Calculated properties

* orthorhombic MgZn3F8 in Immm: PBEsol shear modulus (Hill average) 38.94 GPa, Young's modulus (Hill average) 104.2 GPa, highest zone-centre vibration of the computed cell 505.1 cm⁻¹, energy of mixing from MgF2 and ZnF2 in the P42/mnm structure 1.267 meV/atom, Poisson's ratio (Hill average) 0.338, longitudinal speed of sound in a polycrystal 5.951 km/s
* Cd2HgS2Se in Cm: PET-MAD-S 1.6 (machine-learned potential) shear modulus (Hill average) 14.08 GPa, Young's modulus (Hill average) 38.88 GPa, Poisson's ratio (Hill average) 0.381, longitudinal speed of sound in a polycrystal 3.524 km/s, transverse speed of sound in a polycrystal 1.547 km/s, elastic Debye temperature 173.9 K
* BaSr2Ti3O9 in P-3m1: SevenNet-0 (machine-learned potential) shear modulus (Hill average) 98.15 GPa, Young's modulus (Hill average) 245.5 GPa, highest zone-centre vibration of the computed cell 756.0 cm⁻¹, energy of mixing from BaTiO3 and SrTiO3 in the Pm-3m structure 4.794 meV/atom, Poisson's ratio (Hill average) 0.250, longitudinal speed of sound in a polycrystal 7.465 km/s
* tetragonal Ga3SbS4 in I4/mmm: PBE shear modulus (Hill average) 22.54 GPa, Young's modulus (Hill average) 60.14 GPa, elastic constant C11 102.2 GPa, elastic constant C12 44.63 GPa, elastic constant C13 39.89 GPa, elastic constant C33 92.19 GPa
* tetragonal Y2BiSb in P4/mmm: r2SCAN shear modulus (Hill average) 38.41 GPa, Young's modulus (Hill average) 95.24 GPa, energy of mixing from YBi and YSb in the Fm-3m structure 3.935 meV/atom, Poisson's ratio (Hill average) 0.240, longitudinal speed of sound in a polycrystal 4.041 km/s, transverse speed of sound in a polycrystal 2.364 km/s
* triclinic CaAl2Ga2O7 in P-1: PBE shear modulus (Hill average) 40.74 GPa, Young's modulus (Hill average) 108.5 GPa, highest zone-centre vibration of the computed cell 839.2 cm⁻¹, energy of mixing from CaGa4O7 and CaAl4O7 in the C2/c structure 3.648 meV/atom, Poisson's ratio (Hill average) 0.332, longitudinal speed of sound in a polycrystal 6.733 km/s
* Mg3ZnSe4 in Pm-3m: PBE shear modulus (Hill average) 39.45 GPa, Young's modulus (Hill average) 97.84 GPa, highest zone-centre vibration of the computed cell 212.8 cm⁻¹, Poisson's ratio (Hill average) 0.240, longitudinal speed of sound in a polycrystal 5.011 km/s, transverse speed of sound in a polycrystal 2.932 km/s
* trigonal Co5PdNi4 in P3m1: EAM (force field) shear modulus (Hill average) 62.83 GPa, Young's modulus (Hill average) 168.1 GPa, elastic constant C11 269.8 GPa, elastic constant C12 150.3 GPa, elastic constant C13 106.5 GPa, elastic constant C33 286.5 GPa
* rock-salt cadmium sulfide: r2SCAN shear modulus (Hill average) 38.73 GPa, Young's modulus (Hill average) 100.5 GPa, elastic constant C11 137.0 GPa, elastic constant C12 55.17 GPa, elastic constant C44 37.33 GPa, Poisson's ratio (Hill average) 0.297; vs experiment: CdS (P63mc): shear modulus 15 GPa; CdS (hexagonal, P63mc): Young's modulus 42 GPa (293 K, polycrystal average from single-crystal data), Poisson's ratio 0.38 (polycrystal, 293 K)
* trigonal AgCuAl3 in P3m1: PET-MAD-S 1.6 (machine-learned potential) shear modulus (Hill average) 35.33 GPa, Young's modulus (Hill average) 94.55 GPa, elastic constant C11 167.4 GPa, elastic constant C12 77.15 GPa, elastic constant C13 59.02 GPa, elastic constant C33 153.3 GPa
* monoclinic AlIn7P6As2 in C2: PET-MAD-S 1.6+D3(BJ) (machine-learned potential) shear modulus (Hill average) 30.69 GPa, Young's modulus (Hill average) 79.69 GPa, highest zone-centre vibration of the computed cell 408.1 cm⁻¹, energy of mixing from In4P3As and Al4P3As in the I212121 structure 3.379 meV/atom
* HfZrTiMoSi8 in P2: SevenNet-0 (machine-learned potential) shear modulus (Hill average) 47.50 GPa, Young's modulus (Hill average) 128.7 GPa, highest zone-centre vibration of the computed cell 335.1 cm⁻¹, energy of mixing from Zr2TiMoSi8 and Hf2TiMoSi8 in the P2 structure -0.198 meV/atom
* orthorhombic TaNb2Ge6 in C222: MACE-MPA-0 (machine-learned potential) shear modulus (Hill average) 113.0 GPa, Young's modulus (Hill average) 281.1 GPa, highest zone-centre vibration of the computed cell 248.6 cm⁻¹, energy of mixing from TaGe2 and NbGe2 in the P3212 structure 0.441 meV/atom
* In2GaAl2As5 in R3m: PBE shear modulus (Hill average) 31.83 GPa, Young's modulus (Hill average) 80.35 GPa, elastic constant C11 103.6 GPa, elastic constant C12 35.73 GPa, elastic constant C13 28.45 GPa, elastic constant C33 114.8 GPa
* LaLuTaAsO8 in Cm: MACE-MPA-0 (machine-learned potential) shear modulus (Hill average) 74.59 GPa, Young's modulus (Hill average) 193.2 GPa, highest zone-centre vibration of the computed cell 805.7 cm⁻¹, Poisson's ratio (Hill average) 0.295, longitudinal speed of sound in a polycrystal 5.828 km/s, transverse speed of sound in a polycrystal 3.144 km/s
* orthorhombic Fe2Pd3Pt3 in Fmm2: SevenNet-l3i5 (machine-learned potential) shear modulus (Hill average) 47.68 GPa, Young's modulus (Hill average) 133.3 GPa, highest zone-centre vibration of the computed cell 220.7 cm⁻¹, energy of mixing from FePd3 and FePt3 in the Pmmm structure -16.79 meV/atom